CaC2S2O6F6 (space group R-3)
functional: r²SCAN+rVV10
principal component of the electric field gradient at the calcium site: -0.79 ×10²¹ V/m²
quadrupole asymmetry parameter for calcium: 0.00
absolute value of the nuclear quadrupole coupling constant of calcium: 0.776 MHz
Ca NQR frequency ν_NQR (highest line): 0.166 MHz
principal component of the electric field gradient at the carbon site: -3.10 ×10²¹ V/m²
quadrupole asymmetry parameter for carbon: 0.00

tetragonal RhPd2Pt (space group P4/mmm)
functional: DFT (r2SCAN)
intraband plasma frequency: 6.58 eV
Fermi velocity v_F (rms): 4.71 ×10⁵ m/s
resistivity–mean free path product (ρλ): 6.43 ×10⁻¹⁶ Ω m²
minimum plasma frequency: 5.80 eV
maximum plasma frequency: 6.93 eV
ρ × λ (best axis): 5.79 ×10⁻¹⁶ Ω m²

hexagonal Y3RhIn2Al3 (space group P-62m)
functional: DFT (r2SCAN)
real dielectric function ε_1(633 nm): 2.0
imaginary part of the dielectric function at 633 nm: 22

tetragonal ordered MgSn0.5Si0.5P2 (space group I-4)
functional: hybrid DFT (HSE06)
calculated smallest valence-to-conduction band separation at the same k-point: 2.34 eV
calculated band gap with SOC: 2.33 eV
calculated E_g^dir (with SOC): 2.33 eV

cubic Ra2MgPaO6 (space group Fm-3m)
functional: DFT (r2SCAN)
mean atomic volume: 15.7 Å³/atom

Ta2MoB6 (space group P6/mmm)
functional: DFT (r2SCAN)
calculated band gap with SOC: 0.00 eV

tetragonal MgRuSbO6 (space group P42nm)
functional: DFT (r2SCAN)
net magnetization: 0.00 μB per atom

cubic Laves phase ytterbium dialuminide
functional: DFT (r2SCAN)
unscreened Drude plasma frequency ħω_p: 4.35 eV
lowest volume plasmon energy E_p: 14.24 eV
plasmonic quality factor −ε_1/ε_2 at 633 nm: 0.07
percentage of solar radiation absorbed by an opaque slab: 35 %
T_vis of a 10 nm film: 20 %
average interband ε₂ between 800 and 2500 nm: 52

monoclinic KLaTiS4 (space group P21/m)
functional: r²SCAN+rVV10
principal component of the electric field gradient at the potassium site: 0.48 ×10²¹ V/m²
quadrupole asymmetry parameter for potassium: 0.90
absolute value of the nuclear quadrupole coupling constant of potassium: 0.697 MHz
K NQR frequency ν_NQR (highest line): 0.392 MHz
principal component of the electric field gradient at the lanthanum site: 9.77 ×10²¹ V/m²
quadrupole asymmetry parameter for lanthanum: 0.50

tetragonal Rh6IrPd (space group P4/mmm)
functional: DFT (r2SCAN)
ΔH_f: 0.02 eV atom⁻¹

triclinic CoSiF6·6H2O (space group P-1)
functional: r²SCAN+U+rVV10
net magnetization: 0.12 μB per atom

monoclinic EuHf(AsO4)2 (space group C2)
functional: DFT (r2SCAN)
ΔH_f: -2.36 eV atom⁻¹